At the HSE06 hybrid DFT level, Sn$_{3}$GeO$_{8}$ in Immm, orthorhombic shows a computed bandgap energy of 2.97 eV.

According to r²SCAN+rVV10, KC$_{3}$O$_{4}$N$_{3}$ in C2/c, monoclinic has a computed bandgap energy of 3.25 eV.

According to HSE06+D3, defect chalcopyrite ZnGa$_{2}$Te$_{4}$ has a computed bandgap energy of 1.65 eV. Measurements on it find a band gap of 1.35 eV (defect chalcopyrite, 298 K, structure uncertain).

According to HSE06 hybrid DFT, Ba4SnS5 in I4 has a computed bandgap energy of 2.53 eV.

At the GGA-PBEsol level, Sc$_{2}$GaAl in Fm$\bar{3}$m, cubic shows a computed bandgap energy of 0.00 eV.

At the HSE06 hybrid DFT level, wolframite-type ScTaO$_{4}$ in P2/c, monoclinic shows a computed bandgap energy of 5.81 eV.

At the HSE06 hybrid DFT level, MgHg$_{4}$O$_{5}$ in I$\bar{4}$m2, tetragonal shows a computed bandgap energy of 0.00 eV.

At the r²SCAN+rVV10 level, PbHg$_{7}$Cd$_{24}$Se$_{32}$ in P$\bar{4}$3m, cubic shows a computed bandgap energy of 0.36 eV.

At the r2SCAN meta-GGA level, Tm$_{2}$Be$_{2}$GeO$_{7}$ in P$\bar{4}$2$_{1}$m, tetragonal (remark: 4f levels left out) shows a computed bandgap energy of 5.20 eV.

At the HSE06 hybrid DFT level, Zn$_{7}$Be$_{8}$NiS$_{16}$ in P1, triclinic shows a computed bandgap energy of 2.47 eV.

At the r2SCAN meta-GGA level, Hf$_{8}$C$_{3}$N$_{2}$ in C2/m, monoclinic shows a computed bandgap energy of 0.00 eV.

According to TASK, Sc$_{2}$In$_{4}$O$_{9}$ in P$\bar{3}$c1, trigonal has a computed bandgap energy of 4.14 eV.

According to GW (G0W0 from r²SCAN), Bi$_{2}$ZnO$_{5}$ in Pbca, orthorhombic (start: r²SCAN) has a computed bandgap energy of 1.60 eV.

According to HSEsol, Cs16NaCu15Se16 in C2/m has a computed bandgap energy of 2.49 eV.

At the G0W0 with spin-orbit coupling level, Mg2GaAsN4 in Pmn21 shows a computed bandgap energy of 3.98 eV.

At the HSEsol level, Zn$_{16}$Si$_{16}$Sb$_{31}$As in C2, monoclinic shows a computed bandgap energy of 1.08 eV.